Computed values

hafnium carbodiimide (P2_1/c, no. 14) by r2SCAN+rVV10 -> net magnetic moment μ 0.00 μ_B/atom
Sc4SiPS2 (I4/mmm) by DFT-PBEsol -> bulk modulus K 101 GPa
Si11As4 (F-43m) by DFT-HSE06 -> calculated bandgap 1.05 eV
RbKAu4 (F-43m) by DFT-r2SCAN -> hyperbolic bandwidth 0.00 eV, chroma C* 22, CIELAB L* 74, a* value 17, b* component in CIE L*a*b* color space 14, minimum plasma frequency over polarization directions 4.83 eV
TiCu2Te3 (Imm2, no. 44) by r2SCAN+rVV10 -> ρ 5.90 g cm⁻³, decomposition energy (negative if stable) 89 meV atom⁻¹, atomization energy per atom 3.84 eV/atom
GaAgGeSiP4(102) (I-4, no. 82) by DFT-r2SCAN -> γ_surf 0.79 J/m2
AlGaO3 (R32, no. 155) by Boltzmann equation in r2SCAN -> r2SCAN BTE coherent share of κ_lat at 600 K 13.00 %, max-to-min anisotropy ratio of the phonon thermal conductivity at 600 K from r²SCAN BTE calculations 1.12, lattice thermal conductivity along the least conductive direction at 600 K (BTE, r2SCAN) 6.56 W/m-K, r2SCAN Boltzmann-equation mean phonon linewidth relative to frequency at 600 K 3.00 %, mean phonon thermal conductivity at 600 K calculated with the r2SCAN functional 6.8 W/m-K
tristrontium tungstate (P2_1/c, no. 14) by r2SCAN+U -> G-modulus 54 GPa, Young's modulus E 137 GPa
TcReTiTe (P4/nmm, no. 129) by DFT-r2SCAN -> bulk modulus K 226 GPa
α-germanium telluride (R3m, no. 160) by HSE06, on the structure from r2SCAN+rVV10, of the electrons alone, at long wavelengths -> HSE06-calculated refractive-index anisotropy Δn 0.640, HSE06 refractive index 5.637; vs lab value: refractive index = 6
Cs3Ag (P63/mcm) by DFT-r2SCAN -> E_form 0.07 eV/atom
double perovskite InAgCs2F6 by r2SCAN, Reuss's bound at 300 K -> r2SCAN-calculated K_Reuss at 300 K 43.3 GPa
In4AsP3 (P-43m) by r2SCAN+rVV10 -> net magnetic moment μ 0.00 μ_B/atom
Ca7Pb6La2Ge6Si3O34 (P-6) by DFT-r2SCAN -> V/N 15.4 Å³ per atom
aluminum orthoborate (P6_322, no. 182), temperature: 300, grain: 20 by DFT-HSE06 -> lattice contribution to the thermal conductivity at 300 K, maximum over all directions (Boltzmann transport, HSE06) 29.43 W/m-K, average lattice thermal conductivity without isotope scattering at 300 K from the Boltzmann transport equation using HSE06 28.68 W/m-K, 4ph share of the total scattering rate of heat-carrying phonons at 300 K (HSE06 phonon BTE) 3.3 %, phonon mean free path at 50% cumulative lattice thermal conductivity at 300 K (BTE, HSE06) 31.2 nm, HSE06 lattice thermal conductivity in the a direction at 300 K from the phonon BTE 27.83 W/m-K, HSE06-BTE κl ∥ b at 300 K 27.83 W/m-K
Y2BaS4 (Pnma, no. 62) by HSEsol -> calculated bandgap 2.50 eV
MgK2SiO4 (Pca2_1, no. 29) by r2SCAN+rVV10 -> ρ 2.82 g cm⁻³, decomposition energy (negative if stable) -17 meV atom⁻¹, atomization energy per atom 5.20 eV/atom
CaV2O5 (Pmmn), temperature: 300 by Boltzmann equation in r2SCAN+U (remark: without scattering by spins) -> directionally averaged κL at 300 K (BTE, r2SCAN+U) 6.35 W/m-K, lowest directional κL at 300 K (r²SCAN+U) 4.26 W/m-K, maximum-to-minimum directional phonon thermal conductivity ratio at 300 K from r²SCAN+U 1.9
Ge2Si5As (P-3m1, no. 164) by r2SCAN+D4 -> ρ 3.52 g cm⁻³, decomposition energy (negative if stable) 29 meV atom⁻¹
ZrHf2LiN4 (P4/mmm, no. 123) by DFT-r2SCAN -> V/N 11.2 Å³ per atom
CuBe2CoO4 (R-3m) by r2SCAN+U -> bulk modulus K 212 GPa
tantalum carbide (P6_3/mmc, no. 194) by DFT-r2SCAN -> bulk resistivity times mean free path, ρ0λ 20.4 10⁻¹⁶ Ω m², best-axis ρλ product 17.7 10⁻¹⁶ Ω m², ρλ figure of merit along the least favorable axis 29.1 10⁻¹⁶ Ω m², degree of current spin polarization (negative when minority-spin dominated) 0.00 %
Bi2CaO4 (P-1, no. 2) by Meep, on r2SCAN with the gap of HSE06 -> wire-grid PER at 193 nm 46.8 dB, WGP transmission T (λ = 193 nm) 27 %
WGdN3 (Pna2_1, no. 33) by r2SCAN, with HSE06's ε∞ -> highest Γ-point phonon frequency including LO–TO splitting 971 cm^-1, negative-permittivity bandwidth in the 770–1250 cm⁻¹ range 63 cm^-1
Tc2Zr13 (I4/m, no. 87) by DFT-r2SCAN -> bulk modulus K 96 GPa
HoK2F5 (Pnma, no. 62) by r2SCAN0 -> static dielectric constant κ 6.1
TlTiS2 (P63/mmc) by DFT-r2SCAN -> vF (rms) 4.59 10⁵ m/s, intraband plasma frequency for a-axis polarisation 4.66 eV, plasma energy along the b direction 4.66 eV, plasma energy along the c direction 1.52 eV
Nb3SiO6F6 (Im-3m), (111) surface by DFT-r2SCAN -> γ_surf 0.73 J/m2
Cu12Pd3Si4 (I-43d, no. 220), start: r²SCAN by G0W0@r2SCAN -> G0W0 electron lifetime at 2 eV 14.6 fs, electron IMFP at 2 eV (G0W0) 6.7 nm, quasihole lifetime at 2 eV from one-shot GW 16.6 fs, G0W0 hole inelastic mean free path at 2 eV 0.9 nm, electron IMFP at 5 eV (G0W0) 1.6 nm
V2ZrCrO6 (R3, no. 146) by hybrid HSE06, quasi-harmonic to first order -> mean linear thermal expansivity αV/3 at 300 K from HSE06 5.4 ppm/K, HSE06 average coefficient of linear thermal expansion between 300 and 1000 K 6.9 ppm/K, thermodynamic Grüneisen parameter at 300 K calculated with the HSE06 hybrid functional 1.10, HSE06 thermal pressure coefficient at 300 K 3.18 MPa/K
Y2VO8As (I-4m2, no. 119) by Boltzmann equation in r2SCAN -> r2SCAN BTE coherent share of κ_lat at 300 K 4.23 %, max-to-min anisotropy ratio of the phonon thermal conductivity at 300 K from r²SCAN BTE calculations 1.40, lattice thermal conductivity along the least conductive direction at 300 K (BTE, r2SCAN) 8.47 W/m-K, r2SCAN Boltzmann-equation mean phonon linewidth relative to frequency at 300 K 1.63 %, mean phonon thermal conductivity at 300 K calculated with the r2SCAN functional 9.6 W/m-K
Na4ScAs (P4/nmm), (001) surface by DFT-r2SCAN -> γ_surf 0.23 J/m2